Calculated properties

r²SCAN run on zinc telluride (ZnTe) [No. 216], substitutional hydrogen impurity at the tellurium site (HTe), net charge +1, off-centre H in the optimised geometry, akin to an interstitial with an adjacent vacancy finished: H off-centering distance d_off = 1.08 Å